NbO5Ta(010) surface (P21/m), d_slab = 5.7 Å by HSE06@PBE => IP 7.34 eV
ordered Ga0.5Al0.5P (P3m1) by PET-OMat-S (machine-learned potential) => atomic volume 20.9 Å³/atom
Ni2Ge (P63/mmc), (11-20) surface, 7.9 Å film by PBE => calculated energy band gap 0.00 eV
hexagonal cesium cadmium bromide(10-10) surface, d_slab = 13.2 Å by PBEsol => surface energy σ 0.08 J m⁻²
Co2Fe(001) surface (Cmcm), d_slab = 8.1 Å by PBEsol => mean nearest-neighbor separation 2.404 Å, vertical distance between the film's topmost and bottommost nuclei 6.309 Å, closest atom–atom distance 2.390 Å
Ge2NbSi2Ti3 (Pmmm) by r2SCAN => lattice constant a 3.633 Å, cell parameter along the b axis 4.583 Å, length of lattice vector c 7.481 Å
Tl3TaSe4 (I-43m) by r2SCAN+rVV10 => calculated energy band gap 2.34 eV
ordered ZnSe0.5S0.5 (P-4m2) by PBEsol => atomic volume 21.3 Å³/atom
ordered In0.5Ga0.5P (P3m1), neutral vacant phosphorus site (site 1 of 6), calculated in a cell of 36 atoms by PBE (remark: doubtful) => net spin magnetic moment per cell 0.384 μB, largest atomic spin magnetic moment 0.027 μB
Cs2Pd2PtS4 (Fmmm) by LDA (remark: doubtful: it includes the strain energy of another functional's geometry) => E_form -0.87 eV/atom
MoNW(100) surface (I-4m2), d_slab = 4.2 Å by SevenNet-l3i5 (machine-learned potential) => surface energy σ 1.55 J m⁻²
ordered In0.25Ga0.75S (P3m1), arsenic atom occupying a sulfur lattice site (site 2 of 4), 1-in-16 replacement by r2SCAN+rVV10 (remark: doubtful: it includes the strain energy of another functional's geometry) => energy of substitution 1.96 eV